{"compound": "LaYO2(O2)", "space_group": "Cm", "method": "r2SCAN", "net spin moment [Bohr magnetons per atom]": 0.00}
{"compound": "SiOF6", "space_group": "Cm", "method": "r2SCAN+rVV10", "net spin moment [Bohr magnetons per atom]": 0.00}
{"compound": "cubic perovskite MnSrO3", "method": "HSE06", "net spin moment [Bohr magnetons per atom]": 0.00}
{"compound": "HfOS", "space_group": "I4/m", "method": "r2SCAN+rVV10", "net spin moment [Bohr magnetons per atom]": 0.00}
{"compound": "Mo3Mg2O8", "space_group": "R3m", "method": "r2SCAN", "net spin moment [Bohr magnetons per atom]": 0.00}
{"compound": "CoBiSb2", "space_group": "Immm", "method": "r2SCAN+rVV10", "net spin moment [Bohr magnetons per atom]": 0.00}
{"compound": "Cu2SrBaAs2", "space_group": "P-3m1", "method": "r2SCAN", "net spin moment [Bohr magnetons per atom]": 0.00}
{"compound": "Ti2N2F", "space_group": "C2/m", "method": "r2SCAN", "net spin moment [Bohr magnetons per atom]": 0.00}
{"compound": "TaNb2Te", "space_group": "P4/nmm", "method": "r2SCAN+rVV10", "net spin moment [Bohr magnetons per atom]": 0.00}
{"compound": "As2O5", "space_group": "P2_1/c", "method": "HSE06", "net spin moment [Bohr magnetons per atom]": 0.00}
{"compound": "AlNi3Fe2", "space_group": "Cmmm", "method": "r2SCAN", "net spin moment [Bohr magnetons per atom]": 1.15}
{"compound": "PtHgSe", "space_group": "F-43m", "method": "r2SCAN+rVV10", "net spin moment [Bohr magnetons per atom]": 0.00}
{"compound": "Zr2MoN2", "space_group": "P4/nmm", "method": "PBEsol", "net spin moment [Bohr magnetons per atom]": 0.00}
{"compound": "RhPdMn2Te2", "space_group": "P-4m2", "method": "r2SCAN", "net spin moment [Bohr magnetons per atom]": 1.51}
{"compound": "Mo3S3Br", "space_group": "R-3", "method": "optB86b-vdW", "net spin moment [Bohr magnetons per atom]": 0.00}
{"compound": "CaNd2Te4", "space_group": "I-42d", "method": "r2SCAN+rVV10", "remark": "4f moments left out", "net spin moment [Bohr magnetons per atom]": 0.00}
{"compound": "Ti3AlN2 MAX phase", "method": "r2SCAN", "net spin moment [Bohr magnetons per atom]": 0.00}
{"compound": "Au2Th", "space_group": "P6/mmm", "method": "r2SCAN", "net spin moment [Bohr magnetons per atom]": 0.00}
{"compound": "SbTeI", "space_group": "C2/m", "method": "r2SCAN+rVV10", "net spin moment [Bohr magnetons per atom]": 0.00}
{"compound": "Gd3Mg2AlSi2O12", "space_group": "I41/acd", "method": "r2SCAN", "remark": "the magnetic order is undecided", "net spin moment [Bohr magnetons per atom]": 0.00}
{"compound": "SrAs2O6", "space_group": "P-31m", "method": "r2SCAN", "net spin moment [Bohr magnetons per atom]": 0.00}
{"compound": "AlBO3", "space_group": "P6_322", "method": "HSE06", "net spin moment [Bohr magnetons per atom]": 0.00}
{"compound": "Ga3ScH", "space_group": "Pm-3m", "method": "r2SCAN", "net spin moment [Bohr magnetons per atom]": 0.00}
{"compound": "CuPt-ordered In0.5Ga0.5Sb", "method": "HSEsol", "net spin moment [Bohr magnetons per atom]": 0.00}
{"compound": "InZnAgTe3", "space_group": "Cm", "method": "r2SCAN+rVV10", "net spin moment [Bohr magnetons per atom]": 0.00}
{"compound": "PdCaO2", "space_group": "C2/m", "method": "r2SCAN", "net spin moment [Bohr magnetons per atom]": 0.00}
{"compound": "Hf2Mg2Te4IBr3", "space_group": "P3m1", "method": "r2SCAN+D4", "net spin moment [Bohr magnetons per atom]": 0.00}
{"compound": "Co2FeMn2", "space_group": "I4/mmm", "method": "r2SCAN", "net spin moment [Bohr magnetons per atom]": 0.00}
{"compound": "SrLaCuS3", "space_group": "Pnma", "method": "HSE06", "net spin moment [Bohr magnetons per atom]": 0.00}
{"compound": "W2Si3As3Se4", "space_group": "P-6", "method": "r2SCAN+D4", "net spin moment [Bohr magnetons per atom]": 0.00}
{"compound": "GaScBiO4", "space_group": "R-3m", "method": "r2SCAN", "net spin moment [Bohr magnetons per atom]": 0.00}
{"compound": "TlInPO5H", "space_group": "Pna2_1", "method": "HSE06", "net spin moment [Bohr magnetons per atom]": 0.00}